Computed values

α-cristobalite SiO₂(101) with a single-silanol density of 4.9 nm⁻², band of the O-H stretch of OH bonded to Hf and Sn (one mode per cell) at the reacting site after the step Sn-O-H* + HfCl4 → Sn-O-HfCl3* + HCl (earlier: SnCl4 binds at O-H and loses Cl as HCl, then H2O replaces the grafted group's Cl with OH, releasing HCl (three times)), lateral cell size 1.6 nm²; r²SCAN+rVV10 (remark: such values missed their lab check in r2SCAN+rVV10; the product may have lower forms); harmonic wavenumber: 3786 cm-1; anharmonic wavenumber (Morse estimate): 3599 cm-1; harmonic wavenumber with D in place of H: 2757 cm-1